Relaxed structures from a DFT study of Lu on W's site in free-standing monolayer 2H-WS2

They can include metastable forms and reference structures, such as a clean host or a free molecule. Learned potentials proposed many of the starting structures, and made any amorphous part.

A slab (LuS72W35, charge -2, net moment 1 μB), relaxed in rev-vdW-DF2:
108
Lattice="19.0394 0 0 -9.5197 16.4886 0 0 0 19" pbc="T T F"
S 3.168 1.829 7.943
S 6.351 1.832 7.927
S 9.52 1.833 7.926
S 12.689 1.832 7.928
S 15.872 1.828 7.944
S 0 2.003 7.892
S -1.6 4.644 7.921
S 1.6 4.643 7.921
S 4.762 4.584 7.927
S 7.934 4.581 7.927
S 11.106 4.58 7.927
S 14.277 4.584 7.928
S -3.175 7.347 7.921
S 3.175 7.347 7.921
S 6.347 7.328 7.926
S 9.52 7.327 7.927
S 12.693 7.328 7.926
S 0 7.356 7.92
S -4.745 10.066 7.921
S -1.581 10.08 7.921
S 1.582 10.08 7.921
S 4.745 10.066 7.922
S 7.931 10.072 7.928
S 11.109 10.072 7.928
S -6.299 12.781 7.921
S -3.149 12.811 7.921
S 0 12.818 7.921
S 3.15 12.811 7.921
S 6.3 12.781 7.922
S 9.52 12.83 7.943
S -7.786 15.487 7.892
S 7.785 15.488 7.894
S -4.699 15.553 7.921
S -1.57 15.565 7.921
S 1.571 15.565 7.922
S 4.699 15.553 7.921
Lu 0.001 0 9.5
W 4.76 2.748 9.5
W 7.935 2.748 9.501
W 11.105 2.748 9.501
W 14.279 2.748 9.501
W -1.598 2.832 9.5
W 1.599 2.831 9.5
W -3.183 5.529 9.501
W 0 5.541 9.501
W 3.183 5.529 9.501
W 6.348 5.498 9.501
W 9.52 5.496 9.501
W 12.692 5.498 9.501
W -4.756 8.246 9.501
W 4.757 8.246 9.501
W 7.933 8.242 9.501
W 11.107 8.242 9.501
W -1.586 8.259 9.501
W 1.586 8.259 9.501
W -6.322 10.968 9.501
W -3.16 10.985 9.501
W 0 10.993 9.501
W 3.161 10.986 9.501
W 6.323 10.968 9.502
W 9.52 10.991 9.501
W -7.868 13.688 9.501
W -4.721 13.718 9.501
W -1.574 13.733 9.501
W 1.575 13.733 9.501
W 4.722 13.718 9.502
W 7.868 13.688 9.501
W -6.268 16.458 9.5
W -3.14 16.48 9.501
W 0 16.485 9.501
W 3.141 16.48 9.501
W 6.269 16.457 9.501
S 3.168 1.829 11.057
S 6.351 1.832 11.074
S 9.52 1.833 11.076
S 12.689 1.832 11.075
S 15.873 1.829 11.058
S 0 2.002 11.108
S -1.6 4.644 11.08
S 1.601 4.643 11.08
S 4.762 4.584 11.074
S 7.934 4.58 11.075
S 11.106 4.581 11.075
S 14.278 4.584 11.075
S -3.174 7.347 11.081
S 3.175 7.346 11.08
S 6.347 7.328 11.076
S 9.52 7.327 11.076
S 12.693 7.328 11.076
S 0 7.356 11.081
S -4.745 10.066 11.081
S -1.581 10.08 11.081
S 1.581 10.08 11.081
S 4.745 10.066 11.081
S 7.931 10.072 11.075
S 11.109 10.072 11.075
S -6.299 12.782 11.08
S -3.15 12.811 11.081
S 0 12.818 11.081
S 3.15 12.811 11.082
S 6.3 12.781 11.081
S 9.52 12.831 11.058
S -7.786 15.488 11.108
S 7.786 15.488 11.108
S -4.699 15.553 11.08
S -1.57 15.565 11.081
S 1.57 15.565 11.081
S 4.699 15.553 11.081
